[DFT (r2SCAN)] MoP (P-6m2), Cl bound to the P vacancy, Cl coordinated by 6 Mo and 2 P: lowest of the three local vibrational mode energies of Cl (host atoms fixed) = 34 meV, Cl vibrational energy ħω (middle of three modes, frozen host lattice) = 36 meV, ħω_max of the three Cl modes (fixed host) = 36 meV
[r2SCAN+rVV10] monoclinic (P21/c) Hf0.75Zr0.25O2 with Gd on 6.25% of the cation sites and compensating vacancies on 1.56% of the O sites, stress-free, one quasi-random Hf23Zr7Gd2O63 cell: density = 8.987 g/cm³, effective polar vibrational mode frequency = 341 cm⁻¹
[ωB97M-V//ωB97X-D3(BJ)] gas-phase reaction Hf(CH3O)(MeCp)2(CH3) + cyclo[CH2SiH2CH2SiH2] → Hf(CH2SiH2CH2SiH2(cyclo[CHCHCHCHC(CH3)]))(CH3O)(MeCp)(CH3), second reactant: a molecular model of a carbosilane ring of two Si; surface modeled: a low-k organosilicate (remark: not checked against measurements): ΔH_rxn at 298 K = 38.5 kJ/mol, Gibbs free energy of reaction at 100 °C and 1 bar = 96.1 kJ/mol, Gibbs free energy of reaction at 200 °C and 1 bar = 113.1 kJ/mol, Gibbs free energy of reaction at 300 °C and 1 bar = 130.2 kJ/mol, Gibbs free energy of reaction at 400 °C and 1 bar = 147.4 kJ/mol
[DFT (r2SCAN)] theta-Al2O3 (C2/m), Si on the Al site neighboring Si on the Al site, charge -2, Cs symmetry, atom: the defect's Si with the longer distance to its nearest O, with 3 O, 1 Si and 2 Al as neighbours: highest single-atom vibrational wavenumber with all other atoms frozen = 537 cm⁻¹, ν̃_E (intermediate-stiffness axis, all other atoms fixed) = 520 cm⁻¹, single-atom vibrational frequency in the softest direction with all other atoms frozen = 472 cm⁻¹
[ωB97M-V//r2SCAN+rVV10] hydroxylated m-HfO2(-111) (2.3 terminal OH, 2.3 bridging OH and 2.3 H2O per nm²), reaction O-H* + ZrCp(NMe2)3 → O-Zr(C5H5)(NMe2)2* + HNMe2 (first ligand exchange), surface cell area 1.31 nm² (remark: not checked against measurements): binding energy before reaction (negative if bound) = -1.15 eV, E_rxn (separated products vs. separated reactants) = -1.81 eV, reaction energy from separated reactants to adsorbed products, before desorption = -1.43 eV
[optB88-vdW//rev-vdW-DF2] CH3O adsorbed on Ir(211) precovered with 1.6 (Cp) per nm², 1.82 nm² cell (remark: the same calculation in rev-vdW-DF2 missed its lab check on clean surfaces): ΔEf (vs. CH4(g), H2O(g), H2(g)) = 0.30 eV
[DD-PBE0 on HSE06 geometries] zircon-type HfSiO4, P on the Si site neighboring P on the Si site, q = -1, S = 1/2, approximately C1 symmetry (remark: this charge is never the stable one): total net spin on hafnium atoms = 0.05 electrons, total net spin on oxygen atoms = 0.41 electrons, total net spin on phosphorus atoms = 0.52 electrons, total net spin on silicon atoms = 0.01 electrons
[CCSD(T)//ωB97X-D3(BJ)] the gas-phase protolysis CrO2Cl2 + HI → CrO2ClI + HCl (remark: the same calculation in ωB97M-V missed its lab check on activation energies; its basis overbinds saddles with such heavy atoms, so the barrier is probably too low): ΔH‡(298 K) relative to separated reactants on the singlet surface = 68.7 kJ/mol
[RPBE] Y atom at the [1-210]-axis symmetric tilt grain boundary on the (10-12) plane of hcp Ru, solute concentration at the boundary of 1 atom/0.69 nm² (remark: the same calculation in r2SCAN missed its lab check): segregation energy at the most stable site, relative to a substitutional site in bulk Ru (negative = favorable segregation) = -1.42 eV
[PBEsol ΔSCF on r2SCAN+rVV10 geometries] (10-10) surface of β-Si3N4 with NH2 and NH coverages of 4.5 and 4.5 nm⁻², O atom (in C5H7O2, which has no bond to the surface; bonded to C; accepting 3 H bonds from N; one of 2 alike) of reacted acetylacetone (enol) (split into C5H7O2 (with no bond to the surface) and H (on N)), θ = 0.76 nm⁻² (remark: its lab check passed, but had no case like this; other products may be lower): O 1s BE (vs. E_vac of the adsorbate-free surface, one-point calibration to experiment) = 534.98 eV
[vdW-DF2] B2H6 on clean Al(111), adsorbed without dissociation, 0.91/nm² (remark: the same calculation in r2SCAN+rVV10 missed its lab check): adsorption energy, negative when adsorption is favourable = -0.22 eV
[B3LYP-D4/C-PCM] SiF3–NHCH3 + H2O (aqueous Si–N cleavage, SiCN cluster model), 3 additional explicit water molecules, pure water, associative mechanism (remark: this method missed its lab check; ωB97M-V's Si-N barriers are far below those from measured etch rates): Gibbs free energy rise ΔG (25 °C, between the two barrier-defining points of ωB97M-V) = 53.2 kJ/mol
[HSE06 on r2SCAN geometries] GaAs (F-43m), C replacing Ga at the As-core Frank partial of vacancy type, b = 1/3⟨111⟩, ξ = ⟨110⟩, SF plane (111), best core geometry from the search, supercell length 16.0 Å per defect along the line (remark: the same calculation in r2SCAN missed its lab check in Si; the clean core has a lower form, which was corrected for): segregation energy from the bulk (charge state +1) to the dislocation core (charge state 0), Fermi level at mid-gap, sign chosen so that positive means attraction = 1.15 eV, Eb to the dislocation (q = +1, Eb > 0 attractive) = 1.04 eV, Eb to the dislocation (q = 0, Eb > 0 attractive) = 1.66 eV, Eb to the dislocation (q = -1, Eb > 0 attractive) = 1.84 eV
[PBE0-D3(BJ)//ωB97X-D3(BJ)] reactant complex of the gas-phase abstraction Cu(dmap)2 + CH3 → Cu(CH3N(CH3)CH2C(CH3)O)(dmap) + CH4, singlet; dmap: 1-dimethylamino-2-propoxide (remark: not checked against measurements): enthalpy minus the summed enthalpies of the isolated reactants, all at 298 K = -45.0 kJ/mol
[hybrid DFT (HSE06)] wurtzite AlN (P6_3mc), Hf on the Al site neighboring Li on the Al site, charge +1, spin 1, about Cs symmetry, nucleus: Al with 4 N at 1.87 to 1.89 Å, 1.89 Å from the atom with the most spin, mean of 2 alike, the higher in isotropic coupling's size of 2 such (remark: the isotropic part lacks core polarization): ²⁷Al Fermi contact coupling A_iso = -14.2 MHz, axial part b of the aluminum-27 hyperfine interaction (A∥ = A_iso + 2b) = 0.57 MHz
[DFT-PBEsol] CdTe (F-43m), under [211] uniaxial tensile stress (remark: the same calculation in r2SCAN missed its lab check): ideal tensile strength (ITS, first local maximum in true stress) = 6.72 GPa
[DD-r2SCAN] HfZrO4 (Pc), Sb on the Hf site, total spin moment of 1 μB in the -4 charge state and 0 μB in the -5 charge state (remark: one charge is never the lowest (negative U); the same atoms are lower as another defect; an unsure charge correction): transition level ε(5-/4-) measured from the VBM = 5.24 eV, transition level ε(5-/4-) measured down from the CBM = 1.09 eV
[DFT (r2SCAN)] diffusion of the Si self-interstitial along the (211) twin boundary in C11b MoSi2 (remark: not checked against measurements): segregation energy referenced to the identical defect in bulk MoSi2 (negative values favor segregation) = -3.30 eV
[HSE06 ΔSCF on r2SCAN+rVV10 geometries] dimerized Si(100) (2×1) with a monolayer of H, one on each dimer atom, N atom (in C8H18N2Ni; bonded to 2 C and Ni; one of 2 alike) of the adsorbed product of the step Si-H* + Ni(iPr-amd)2 → Si-Ni(iPr-amd)* + HiPr-amd (iPr-amd = N,N'-diisopropylacetamidinato), θ = 0.85 nm⁻² (remark: not checked against measurements; the product may have lower forms): nitrogen 1s core-electron binding energy shift (ΔCEBE) from N bonded to 3 H in gaseous NH3 = -3.05 eV
[PBEsol on HSE06 geometries] rutile SnO2 (P4_2/mnm), Ga on the Sn site neighboring Sb on the Sn site, charge +1, spin 1/2, about Cs symmetry, nucleus: Sn with 6 O at 2.03 to 2.21 Å, 2.21 Å from the atom with the most spin: N↑ − N↓ in the atom's Voronoi cell = -0.005 electrons
[HISS] O-vacancy defect near the interface of an amorphous ZrO2 film on amorphous Al2O3, 2.0 Å from interface 1 in a-ZrO2, coordinated by 3 Zr (remark: one site in one model; not converged with the cell's size; the same calculation in HSE06 missed its lab check): effective electron correlation energy, U_eff, of the defect in charge state -1 = 0.22 eV
[DD-PBE0 on HSE06 geometries] α-GaN, interstitial Pt, q = +3, S = 1/2, approximately C1 symmetry (remark: this charge is never the stable one): total net spin on gallium atoms = 0.04 electrons, total net spin on nitrogen atoms = 0.50 electrons, total net spin on platinum atoms = 0.46 electrons
[DFT (r2SCAN)] cubic Y2O3 (Ia-3), N on O's site, net spin 0 μB at charge +1 and 1 μB at charge 0 (remark: one charge is never the lowest (negative U); the spin is unsure): ΔQ (+1/0) = 5.46 amu^½ Å, maximum atomic displacement between charge states +1 and 0 = 0.78 Å
[rev-vdW-DF2//r2SCAN+rVV10] wurtzite ZnO(10-10), hydroxylated with 3.0 nm⁻² terminal OH, 3.0 nm⁻² bridging OH and 3.0 nm⁻² H2O, reaction O-H* + BCl3 → O-BCl2* + HCl (first ligand exchange), surface cell area 1.34 nm² (remark: not checked against measurements): energy of the separated products relative to the separated reactants, at the best site found = -1.07 eV
[RPBE] Ag impurity at the coincidence interface of (110)-oriented Mo and (0001)-oriented Ti, areal solute density 1/1.05 nm⁻², commensurate 15:14 surface cells, θ = 0.4°, ε(Ti) = 1.4%, -0.6% (remark: the same calculation in r2SCAN missed its lab check; an idealized interface, with no sites tried inside the Ti; the partner has distorted; a lower, rearranged form isn't counted; the host has moments that may be an artifact): solute-induced change in the work of separation per solute atom in the Rice-Wang model, solute on the Ti side after fracture (negative = embrittling) = -1.63 eV
[r2SCAN+rVV10 on r2SCAN geometries] initially clean Mo(110) surface with Cl at a coverage of 10.7 × 10¹⁴ cm⁻², recoil ejection of Cl from the surface, outward normal impulse on an outermost chlorine atom bound to 1 surface molybdenum atom, 0.84 nm² simulation cell at 0 K (remark: the same calculation in r2SCAN missed its lab check on differences between elements' cohesive energies): unrelaxed removal energy of neutral Cl (all atoms fixed) = 3.55 eV
[r2SCAN+rVV10] bare α-Fe2O3(01-12), top Fe atom (originally bonded to 5 O) carrying 3 hfac (the surface has 3 H on its O atoms), 1.35 nm² cell (remark: a state may be metastable; crowded by its periodic images): q_Bader(Fe) = 1.90 e, summed ligand Bader charge = -2.32 e, outward relaxation of the Fe atom = 1.26 Å, minimum Fe-surface bond length = 1.95 Å, no. of Fe-surface bonds left = 3
[ωB97M-V//ωB97X-D3(BJ)] gaseous MnCp(CO)(N2), name: carbonyl(cyclopentadienyl)(dinitrogen)manganese (remark: a ground state's spin is unsure; spin-contaminated): anion relaxation energy (E_relaxed − E_neutral geometry) = -0.19 eV
[HISS] InGaZnO4 (P2/m), Al on the Ga site neighboring the Ga vacancy, cation-ordered structure, total magnetic moment 0 μB for q = -1 and 1 μB for q = -2, metastable configuration at q = -1 (remark: one charge is never the lowest (negative U); a lower electronic state was found; one vibration describes it poorly; from an extrapolated curve; such values missed their lab check): Huang–Rhys factor in charge state -2, starting from the geometry of charge state -1 = 140
[LAK on r2SCAN geometries] amorphous InGaO_x (In/Ga = 2/1), O atom (bonded to 3 In; 3.45 Å from the defect) at an O vacancy (charge 0; the missing O was bonded to 4 In; nearest metals In at 1.8 Å, In at 1.9 Å, In at 2.4 Å, In at 2.5 Å and Ga at 3.5 Å) (remark: such values missed their lab check; a learned potential made the glass): ¹⁷O quadrupolar coupling constant C_Q = 3.09 MHz
[optB88-vdW//rev-vdW-DF2] SiH2CH3 adsorbed at 1.3 iPr-amd nm⁻² precoverage on the Si-terminated CoSi2(111) surface, 1.49 nm² cell, iPr-amd: N,N'-diisopropylacetamidinate (remark: the same calculation in rev-vdW-DF2 missed its lab check on clean surfaces; the clean surface's cell may differ in width): ΔΔE_ads vs. clean surface (positive = weaker binding) = 0.24 eV
[DFT (r2SCAN)] TaN (P-6m2), one excess Ag atom, in a N site, the original N pushed off it: Bader charge on Ag = -0.65 e, μ(Ag) = 0.09 μB, defect relaxation volume = 26.6 Å3, minimum Ag-N distance = 2.00 Å, minimum Ag-Ta distance = 2.42 Å